Computed values

Formula  Space group  Case  Functional  Remark  Result
CMoSi  I4mm  Al atom occupying a C lattice site (AlC), 1 in every 9 substituted  DFT-PBEsol  -  D(E) averaged from about 0.4 eV below to about 0.4 eV above E_F 0.502 states/eV per atom
HfGe2  Cmcm  Bi substituting for Ge (6-fold site), 5% Bi  DFT-PBEsol  -  D(E) averaged from about 0.4 eV below to about 0.4 eV above E_F 0.324 states/eV per atom
LiSc2Ga2  P4/mbm  Hf substituting for Sc, 1 in 12  DFT-PBEsol  -  D(E) averaged from about 0.4 eV below to about 0.4 eV above E_F 0.729 states/eV per atom
Cl6Cs2Ta  Fm-3m  Sb atom occupying a Ta lattice site (SbTa), 1 in every 4 substituted  DFT-r2SCAN  doubtful: the average over energy may be far from the value at the Fermi level itself, and can even change the other way  D(E) averaged from about 0.4 eV below to about 0.4 eV above E_F 0.323 states/eV per atom
anti-NiAs-type NNb  -  Ti atom occupying a Nb lattice site (TiNb), Ti doping level: 25%  DFT-PBE  -  D(E) averaged from about 0.4 eV below to about 0.4 eV above E_F 0.321 states/eV per atom
BrPTi  Pmmn  Sn atom occupying a Ti lattice site (SnTi), 1 in every 8 substituted  PBE+D3(BJ)  doubtful: the average over energy may be far from the value at the Fermi level itself, and can even change the other way  D(E) averaged from about 0.4 eV below to about 0.4 eV above E_F 0.298 states/eV per atom
Ge2SiSn  R3m  -  DFT-r2SCAN  -  D(E) averaged from about 0.4 eV below to about 0.4 eV above E_F 0.063 states/eV per atom
NbS2Se2W  P3m1  -  DFT-r2SCAN  doubtful  D(E) averaged from about 0.4 eV below to about 0.4 eV above E_F 0.369 states/eV per atom
AuTl2  I4/mcm  Pb atom occupying a Tl lattice site (PbTl), Pb doping level: 6.25%  DFT-PBE  -  D(E) averaged from about 0.4 eV below to about 0.4 eV above E_F 0.447 states/eV per atom
C15 Cr2Nb  Fd-3m  -  DFT-PBE  doubtful  D(E) averaged from about 0.4 eV below to about 0.4 eV above E_F 1.009 states/eV per atom
NiPtSi2  Pm  neutral Si-site vacancy (VSi) (next to 2 Ni, 4 Pt and 4 Si), 24-atom host supercell  DFT-r2SCAN  -  D(E) averaged from about 0.4 eV below to about 0.4 eV above E_F 0.206 states/eV per atom
MoCoNi3Si7  R3m  Ge substituting for Si (site 5 of 7), 1 in 21  DFT-PBEsol  doubtful: it relaxed to a cell whose proportions differ from the given one's by over 8%  D(E) averaged from about 0.4 eV below to about 0.4 eV above E_F 0.436 states/eV per atom
SiSn  I-4m2  B substituting for Si (next to 4 Si), 16.7% B  PBE+SOC  -  D(E) averaged from about 0.4 eV below to about 0.4 eV above E_F 0.208 states/eV per atom
AgCuIn4  I422  Mg substituting for Ag, 25% Mg  PBE+D3  -  D(E) averaged from about 0.4 eV below to about 0.4 eV above E_F 0.382 states/eV per atom
AsRbSe2Sr3  P4/mmm  Te atom occupying an As lattice site (TeAs), 1 in every 4 substituted  DFT-PBEsol  -  D(E) averaged from about 0.4 eV below to about 0.4 eV above E_F 0.228 states/eV per atom
S2Se2SnW  P3m1  vanadium atom occupying a W lattice site, 1 in every 4 substituted  DFT (LDA)  -  D(E) averaged from about 0.4 eV below to about 0.4 eV above E_F 0.286 states/eV per atom
GaIn4Sb5  Cm  Zn atom occupying an In lattice site (ZnIn) (site 3 of 4), 1 in every 12 substituted  DFT-r2SCAN  doubtful  D(E) averaged from about 0.4 eV below to about 0.4 eV above E_F 0.134 states/eV per atom
Ba2O6RuTi  P4/mmm  -  DFT-PBE  -  D(E) averaged from about 0.4 eV below to about 0.4 eV above E_F 0.357 states/eV per atom; degree of spin polarisation around E_F 3.28 %; maximum spin magnetic moment on a single atom 0.366 μ_B
Mg2AuCu3  R-3m  neutral Mg-on-Au antisite, under -0.75% of biaxial strain in the (0001) plane ({111} on the underlying cubic axes), 24-atom cell  WC  -  D(E) averaged from about 0.4 eV below to about 0.4 eV above E_F 0.371 states/eV per atom
Li11Mg  P-6m2  Zn substituting for Li (site 4 of 6), 1 in 44  DFT-PBE  -  D(E) averaged from about 0.4 eV below to about 0.4 eV above E_F 0.440 states/eV per atom
ZrNbCN  P4/mmm  neutral C vacancy, under +3.6% of biaxial strain in the (001) plane (on the ordered crystal's own axes), 32-atom cell  DFT-PBEsol  -  D(E) averaged from about 0.4 eV below to about 0.4 eV above E_F 0.376 states/eV per atom
covellite CuS  P63/mmc  neutral S vacancy (4-fold site), 36-atom cell  DFT-PBEsol  -  D(E) averaged from about 0.4 eV below to about 0.4 eV above E_F 0.463 states/eV per atom
Nb2SeTe3  -  two-dimensional (2D) nanosheet  DFT (LDA)  -  D(E) averaged from about 0.4 eV below to about 0.4 eV above E_F 0.778 states/eV per atom
CNTi2  P4/mmm  -  AM05  -  D(E) averaged from about 0.4 eV below to about 0.4 eV above E_F 0.307 states/eV per atom; mixing enthalpy with respect to Fm-3m TiN and Fm-3m TiC -35.23 meV atom⁻¹